Simulation summary

1. regular Si-N bond near the nitrided SiO₂/4H-SiC interface on the polar faces, 0.3 Å into the amorphous SiO2 from interface 1, the Si face, (0001), of 4H-SiC against nitrided SiO2, total charge 0, reaction: Si-N + HF → Si-F + H-N: RPBE + transition-state theory with a kT/h prefactor (remark: one path at one site in one model; an end point may not be fully relaxed; more than one step, with one saddle converged; not checked against measurements) log10(k_reverse [s⁻¹]) at 125 °C, incl. ZPE 4.8, log10(k_reverse [s⁻¹]) at 400 °C, incl. ZPE 8.4